[DFT-r2SCAN] Mn2CoAl(311) in F-43m: surface energy = 2.3 J/m2
[DFT-r2SCAN] Hf3WN6 in I2_12_12_1: volume = 12 Å³/atom
[DFT-r2SCAN] Mg2MnAl3 in Ama2: density = 2.96 g/cm³, energy above competing phases = 14 meV/atom, cohesive energy = 3.04 eV/atom, states at Fermi level = 0.35 per eV per atom
[r2SCAN+U] Zn3FeO4 in P2_1: formation energy = -1.6 eV/atom
[DFT-r2SCAN] WBe2C2 in P-3m1: magnetic moment = 0.0 μB/atom
[DFT-r2SCAN] HgSn2 in P6/mmm, no spin: calculated band gap = 0.0 eV
[DFT-r2SCAN] La2YRhO6 in P4/mcc: magnetic moment = 0.0 μB/atom
[DFT-r2SCAN] Cu2Ru2O5 in C2/m: density = 6.16 g/cm³, energy above competing phases = 97 meV/atom, cohesive energy = 4.71 eV/atom
[DFT-r2SCAN] Hf5Fe2Cu in Cmcm: formation energy = 0.0 eV/atom
[r2SCAN+U+rVV10] MnFeO2(OH) in Pnma: volume = 10 Å³/atom
[DFT-r2SCAN] Fe3CoIr2 in P-3m1: formation energy = -0.2 eV/atom
[r2SCAN+rVV10] Al2TiTe5 in C2/m: volume = 32 Å³/atom